First-principles data

* RbKPdP2 [Cmcm]: r2SCAN+rVV10 formation energy -0.6 eV/atom
* Ca(SCN)2 [P-421m]: r2SCAN meta-GGA (remark: without LO-TO splitting) highest zone-center phonon frequency 2061 cm-1
* ScZr3Ni2 [Pmc2_1]: r2SCAN meta-GGA density 6.42 g/cm³, cohesive energy 5.39 eV/atom, states at Fermi level 0.528 per eV per atom
* KScMo2O8 (potassium scandium molybdate) [P-3m1]: r2SCAN meta-GGA (remark: without LO-TO splitting) highest zone-center phonon frequency 986 cm-1
* LiCoSeS [P3m1]: r2SCAN meta-GGA volume 15 Å³/atom
* Ag2BeTe2 [P-4m2]: r2SCAN meta-GGA formation energy -0.1 eV/atom
* CsKCd3O4 [Cm]: r2SCAN meta-GGA static dielectric constant 11
* Na11Ni4Ga2Al [P-4m2], wavelength: 555, thickness: 10: r2SCAN+rVV10 least plasma energy over polarisations 2.30 eV, ratio of the second-greatest to the greatest of the three principal plasma energies 1, width of the hyperbolic range of photon energy 0.00 eV
* Ac2RuZn [Amm2]: GGA-PBEsol net magnetic moment 0.0 μB/atom
* Ce2MnN3 [Immm]: r2SCAN meta-GGA density 7.60 g/cm³, energy above competing phases -108 meV/atom, cohesive energy 5.74 eV/atom, states at Fermi level 0.70 per eV per atom
* Zr5GaSn3 [P63/mcm]: r2SCAN meta-GGA formation energy -0.7 eV/atom
* PdGeS3 [Pmma]: r2SCAN+rVV10, averaged at 300 K mean hole mass 0.78 mₑ